DFT results

Q: What does r2SCAN + one-dimensional multiphonon theory with HSE06 coupling give for N on O's site next to Ta on Hf's site in monoclinic HfO2 (space group P21/c) (on the O site with 3 Hf neighbours at a mean 2.08 Å, net spin 1 μB at charge +3 and 0 μB at charge +2, in a metastable form at charge +2) (remark: one charge is never the lowest (negative U); the pair isn't bound at some charges; the host also self-traps holes; the repulsion is overstated; such values missed their lab check badly, and real capture can be far faster)?
A: The direct multiphonon-emission cross section for valence-band hole capture at 300 K, q = +2 is 6.9e-20 cm².

Task: estimate the DD-r2SCAN + one-dimensional multiphonon theory with HSE06 coupling result for the Si(Ga)–V(Ga) center in wurtzite gallium mononitride (space group No. 186) (μ_tot(q = -1) = 1 μB, μ_tot(q = -2) = 0 μB) (remark: from an extrapolated curve; other routes probably dominate; such values missed their lab check badly, and real capture can be far faster).
Answer: direct multiphonon-emission cross section for valence-band hole capture at 300 K, q = -2 1.2e-21 cm²

Task: estimate the HSE06 + one-dimensional multiphonon theory result for P on C's site next to Ti on Si's site in 4H-SiC (space group P63mc) (on the quasi-cubic site of C and the quasi-cubic site of Si, net spin 0 μB at charge +1 and 1 μB at charge 0) (remark: from an extrapolated curve; depends on where the coupling is taken; such values missed their lab check badly, and real capture can be far faster).
Answer: direct multiphonon electron capture cross-section at 300 K, charge state +1 1.1e-14 cm², direct multiphonon electron capture cross-section at 150 K, charge state +1 1.9e-14 cm², direct multiphonon electron capture cross-section at 450 K, charge state +1 1e-14 cm², direct multiphonon electron capture coefficient at 300 K for the defect in charge state +1 2.2e-07 cm³/s and apparent activation energy for thermally activated electron capture, from σn(T) near 300 K, capture at charge +1 -0.01 eV